InSbSeTe2, free-standing 2D crystal, at the lattice parameters of BiSbSeTe2
functional: PBEsol
remark: doubtful
CBM depth below vacuum: 4.88 eV

RuBi2FeO6 (C2/m)
functional: r2SCAN
DOS within ~0.2 eV of E_F: 0.344 states/eV per atom
near-E_F spin polarization: -82.96 %
largest on-site spin moment: 3.803 Bohr magnetons

Mo2WN3 (Cm, monoclinic)
functional: LAK
DOS within ~0.4 eV of E_F: 0.442 states/eV per atom

SiGa (Pm-3m, cubic)
functional: PW91
mean Fermi velocity ⟨v_F⟩: 14.77 10⁵ m/s